Calculated properties

r²SCAN predicts that Sc2Mg3Ni4Al7 (space group Cm) has an enthalpy of formation of -0.48 eV per atom. r2SCAN+rVV10 gives magnesium superoxide (space group Pna21) an enthalpy of formation of -0.93 eV per atom. GGA-PBEsol predicts that V7Mn (space group Im-3m) has an enthalpy of formation of -0.07 eV per atom. r²SCAN predicts that MnCo2H3 (space group Immm) has an enthalpy of formation of 0.04 eV per atom. r2SCAN+rVV10 gives ordered K0.3Li0.7BeP (space group Pm) an enthalpy of formation of -0.60 eV per atom. GGA-PBE gives Na2Nb3Se6 (space group P-62m) an enthalpy of formation of -1.01 eV per atom. r²SCAN predicts that ordered Na0.5Li0.5SrF3 (space group Fm-3m) has an enthalpy of formation of -3.61 eV per atom. r2SCAN+rVV10 predicts that HgHfS2 (space group R-3m) has an enthalpy of formation of -1.31 eV per atom. r²SCAN gives MnCrF6 (space group P-1) an enthalpy of formation of -2.94 eV per atom. r²SCAN predicts that HgSiO3 (space group Pnma) has an enthalpy of formation of -1.93 eV per atom. GGA-PBE predicts that ordered CdAuI2.5Br0.5 (space group F222) has an enthalpy of formation of -0.42 eV per atom. r²SCAN predicts that MnNi4In (space group P63mc) has an enthalpy of formation of -0.14 eV per atom. r2SCAN+U gives MgCoO3 (space group P-1) an enthalpy of formation of -1.76 eV per atom. r²SCAN gives Li3SrReN3 (space group R-3) an enthalpy of formation of -0.79 eV per atom. r²SCAN gives A15 V3Au (space group Pm-3n) an enthalpy of formation of -0.12 eV per atom. r2SCAN+rVV10 predicts that ordered Zr0.5Ti0.5F3 (space group Fm-3m) has an enthalpy of formation of -3.71 eV per atom.